Simulation summary

Crystal; Symmetry; System; Method; Remark; Result
bare C54-TiSi2(001); -; recoil ejection of Si from the surface, kick along the outward normal to the Si atom, which has 4 Si-Ti and 3 Si-Si bonds to the surface and is outermost, 1.57 nm² cell at 0 K; PBEsol on r²SCAN geometries; not checked against measurements; frozen-atom removal energy (to take neutral Si far away with every atom frozen) 6.12 eV
InP; -; pair made of a P vacancy and S replacing P, charge +1, spin 1/2, about C1 symmetry, nucleus: P with 4 In at 2.55 to 2.57 Å, 2.57 Å from the atom with the most spin; PBEsol on HSE06 geometries; "this charge is never the stable one; the isotropic part lacks core polarization; in a test radical the isotropic part was over 25% off the all-electron value"; "isotropic ³¹P hyperfine coupling a 113 MHz; axial ³¹P hyperfine coupling b (A∥ = a + 2b) 16.5 MHz"
a-InZnO (In:Zn = 1:5); -; "Zn atom (bonded to 3 O and 1 H; to 4 O without the defect; 1.78 Å from the defect) at an O vacancy holding one H (charge -1; as H on metal; the missing O was bonded to 4 Zn; nearest metals Zn at 1.9 Å, Zn at 1.9 Å, Zn at 2.0 Å, Zn at 2.5 Å and In at 3.0 Å)"; r²SCAN; "such values missed their lab check; a learned potential made the glass; it may ionize in a larger cell; metals trap two of the electrons, and in HSE06 such forms are almost never as stable as charge +1"; "quadrupole coupling C_Q of ⁶⁷Zn 23.0 MHz; field-gradient asymmetry η 0.24"
gaseous ClO2F; -; name: fluorodioxochlorine; binary-encounter-Bethe (BEB) theory on G0W0 levels//ωB97X-D3(BJ); not checked against measurements; electron energy at the peak of the ionization cross section 104 eV
N DB with two Si back bonds near the Si3N4/GaN interfaces on the polar faces; -; depth 5.3 Å in a-Si3N4 from interface 1 with the Ga face (0001) of GaN; r²SCAN; "one site in one model; the same calculation in HSE06 missed its lab check"; "transition level above valence band of GaN (+1/0) 1.00 eV; transition level above valence band of GaN (0/-1) 1.46 eV"
h-BN (monolayer, freestanding) with Sb_B and an adjacent H adatom; -; -; r²SCAN+rVV10; "depends on the cell's size; a lower bound, as the guest's own compounds aren't counted; not checked against measurements"; "formation energy when neutral (B-rich, with Sb from solid Sb and H from H2 gas) 5.06 eV; formation energy when neutral (N-rich, with Sb from solid Sb and H from H2 gas) 2.37 eV"
isolated Au adatom on O-covered W(110) (0.5 ML O in threefold hollows, 2×1 structure); -; without surface reaction; GGA-PBEsol; the same calculation in r2SCAN+rVV10 missed its lab check; binding energy against the free atom (positive if bound) 3.39 eV
dissociation of adsorbed CHC into adsorbed C2 and H on Al/Rh-terminated RhAl(110) with 15.8 preadsorbed Al atoms per nm²; -; 1.01 nm² of surface per periodic cell; harmonic transition-state theory on r²SCAN+rVV10//rev-vdW-DF2; "the same calculation in rev-vdW-DF2 missed its lab check on clean surfaces' barriers; the surface itself rearranges; an adsorbed state may be short-lived"; "log10 of the forward rate constant in s⁻¹ (200 °C) 1.3; log10 of the forward rate constant in s⁻¹ (300 °C) 3.4; log10 of the forward rate constant in s⁻¹ (400 °C) 4.9"
interstitial H near the interface of Al2O3 on Ge(001); -; 7.0 Å into the Ge from interface 2, the lower (001) face of Ge against Al2O3, bonded to 2 Ge at charge +1, bonded to 1 Ge at charge -1; HSE; one site in one model; "net spin moment (charge state 0) 1 μB; length of the H atom's shortest bond, to Ge (charge state 0) 1.643 Å; intrinsic atomic orbital (IAO) charge of the H atom (charge state 0) -0.07 e; largest Hirshfeld spin of one atom, on Ge (charge state 0) 0.23 μB"
a-InGaO (In:Ga = 1:2); -; "O atom (bonded to 1 In and 3 Ga; 2.62 Å from the defect) at an O vacancy holding two H (charge 0; as two H on metals; the missing O was bonded to 3 Ga; nearest metals Ga at 1.9 Å, Ga at 2.3 Å, Ga at 2.4 Å, Ga at 2.9 Å and Ga at 3.0 Å)"; LAK on r²SCAN geometries; "such values missed their lab check; a learned potential made the glass"; quadrupole coupling C_Q of ¹⁷O 3.07 MHz
hydroxylated rutile SnO2(110), with 4.7 terminal OH and 4.7 bridging OH per nm²; -; etch step *Sn + *OH + HBr(g) → *Sn-Br + H2O(g) (HBr turning OH into H2O), 1.29 nm² cell; r²SCAN+rVV10; sensitive to the slab's thickness; "highest occupied level of the slab (before the step, relative to vacuum) -7.49 eV; lowest unoccupied level of the slab (before the step, relative to vacuum) -5.20 eV; highest occupied level of the slab (after the step, with any gaseous product gone, relative to vacuum) -7.37 eV; lowest unoccupied level of the slab (after the step, with any gaseous product gone, relative to vacuum) -5.39 eV"
gas-phase dissociative electron attachment e⁻ + S(OEt)2 → S(OEt) + OEt⁻; -; -; CCSD(T)//ωB97X-D3(BJ); not checked against measurements; thermochemical threshold energy at 0 K 1.10 eV
(101)-oriented alpha-cristobalite SiO2 with 4.9 Q3 Si-OH surface sites per nm²; -; "band of the C-C stretch of CH bonded to two C and Hf (the lower in wavenumber of 2 such; 2 modes per cell) at the reacting site after the step O-H* + HfCp2Cl2 → O-Hf(C5H5)2Cl* + HCl, cell covering 1.6 square nanometres"; GGA-PBEsol; "not checked against measurements; the product may have lower forms; rough, from few k-points"; infrared intensity (per cell, summed over both in-plane directions) 1.5 km/mol
gaseous MgCp(SiH3); -; name: (cyclopentadienyl)(silyl)magnesium; PBE0-D3(BJ)//ωB97X-D3(BJ); not checked against measurements; "vertical ionization energy 8.64 eV; adiabatic ionization energy 8.10 eV; adiabatic electron affinity 0.26 eV; anion vertical detachment energy 0.83 eV"
reaction Ni(EtCp)2* → Ni(cyclo[C(CHCH3)CHCHCHCH])(EtCp)* + H* on Ni/Si-terminated NiSi(111) precovered with 2.6 Si per nm²; -; 1.54 nm² of surface per periodic cell; harmonic transition-state theory on r²SCAN+rVV10//rev-vdW-DF2; "the same calculation in rev-vdW-DF2 missed its lab check on clean surfaces' barriers; may be too fast, as any rise to the separated fragments isn't counted"; "log10 of the forward rate constant in s⁻¹ (200 °C) 3.0; log10 of the forward rate constant in s⁻¹ (300 °C) 4.9; log10 of the forward rate constant in s⁻¹ (400 °C) 6.2; log10 of the reaction probability per collision from the gas (300 °C) -0.9"
Al3Ir; P63/mmc; free-standing 1.49 nm thick (11-20) film, 7 atomic layers, 300 K, current along [1-100]; PBEsol + non-self-consistent spin-orbit coupling on rescaled r²SCAN geometries; not checked against measurements; "ballistic conductance per width (Fermi level shifted by -0.2 eV) 5.02 G₀/nm; ballistic conductance per width (Fermi level shifted by -0.1 eV) 5.63 G₀/nm; ballistic conductance per width (Fermi level shifted by +0.1 eV) 5.71 G₀/nm; ballistic conductance per width (Fermi level shifted by +0.2 eV) 5.35 G₀/nm"
NiAl/Ga0.67Sc0.33N/NiAl stack in short circuit ((0001)-oriented wurtzite film, Al-terminated (001) electrodes); -; 8-cation-layer monodomain film, minority cations ordered in zigzag chains, sharp interfaces, CsCl-structure NiAl electrodes strained to the film lattice; PBEsol with a finer k-mesh on r²SCAN+rVV10 geometries; "the same calculation in r2SCAN+rVV10 missed its lab check; includes any change in the interface's bonding"; change in the electron barrier on polarization switching (pointing away from the electrode minus toward it) -0.90 eV
gas-phase reaction Ir(Me-amd)(CO)2 + CH3OH → IrH(Me-amd)(CH3O)(CO)2; -; Me-amd: N,N'-dimethylacetamidinate; transition-state theory with Eckart tunneling on ωB97M-V//ωB97X-D3(BJ); "this method missed its lab check on rates; may be far slower at low pressure"; "log10 of the reaction probability per collision (100 °C, high-pressure limit) -26.5; log10 of the reaction probability per collision (200 °C, high-pressure limit) -22.2; log10 of the reaction probability per collision (300 °C, high-pressure limit) -19.3; log10 of the reaction probability per collision (400 °C, high-pressure limit) -17.2"
a free-standing (101) film of 8 cation layers cut from polar orthorhombic (Pca21) Hf0.5Zr0.5O2; -; polar axis c, Hf and Zr in alternate planes, with 1 × (OH⁻ added on the positive face and H⁺ added on the negative face) per 37 Å² cell; r²SCAN+rVV10; "not checked against measurements; the bare film is only metastable"; energy change from the bare film (per pair of charges put on the faces, taking up H2O, negative if favorable) -3.410 eV
reaction Co(acac)2* → Co(CH3C(O)CHC(CH2)O)(acac)* + H* on Co/Si-terminated CoSi(100) precovered with 1.9 acac per nm²; -; 1.56 nm² cell, acac: acetylacetonate; r²SCAN+rVV10//rev-vdW-DF2; "the same calculation in rev-vdW-DF2 missed its lab check on clean surfaces' barriers; the energy of spin polarization is rev-vdW-DF2's; the slab's lower magnetic state isn't used; may be off by tenths of an eV, from the treatment of spin; may be bound too weakly, as this method favours another spin"; activation barrier from the adsorbed reactant 0.98 eV
MgO; Fm-3m; B on Mg's site next to a vacancy of O, charge 0, Cs symmetry, local vibrational mode: the highest of 2; PBEsol at r²SCAN's lattice; its lab check passed, but had no case like this; harmonic wavenumber 766 cm-1
NbB2; P6/mmm, #191; Cl bound to the Nb vacancy, Cl coordination: 10 B + 2 Nb; r²SCAN+rVV10 on rescaled r²SCAN geometries; "not checked against measurements; the real crystal is probably full of vacancies, unlike this ideal one; the small cell strains the interstitial, raising its energy"; "binding energy of interstitial Cl to the vacancy (positive if they attract, without zero-point energy) 5.18 eV; binding energy of interstitial Cl to the vacancy (positive if they attract, with zero-point energy from r2SCAN) 5.21 eV"
In2O3 (space group Ia-3) with 6.25% of the In atoms replaced by Bi (1.9×10²¹ cm⁻³); -; uncharged dopants in a regular array, each next to 6 oxygen atoms, r2SCAN lattice as before doping, point symmetry -3 at the dopant, SOC ignored; HSE06 on r²SCAN geometries; "not checked against measurements; another form is close in energy, and other methods may prefer it"; "band velocity relative to the undoped band's (corrected for the array's band folding, conduction band, at the level that one electron per dopant would reach) 0.87; spectral weight kept by the unfolded band (conduction band, at the level that one electron per dopant would reach) 81 %; share of the band on Bi (conduction band, at the level that one electron per dopant would reach) 4.0 %; share of the band on the replaced atom before doping (conduction band, at the level that one electron per dopant would reach) 3.4 %"
(OH + H)/AlN(10-10) at full coverage (one OH atop each surface Al, one H atop each surface N); -; band of the N-H stretch of weakly hydrogen-bonded NH bonded to three Al (one mode per cell) at the reacting site before the step O-H* + HfCl4 → O-HfCl3* + HCl, cell covering 0.9 square nanometres; HSE06-D3(BJ); "not checked against measurements; this method's intensities are noisy here, and weak ones by twofold or more"; infrared intensity (per cell, field normal to the surface) 18 km/mol